Calculated properties

crystal	symmetry	case	functional	computed band gap [eV]
Hf₅Se₄	I4/m	(1 1 0) face, 21.9 Å thick film	DFT-HSE06	0.00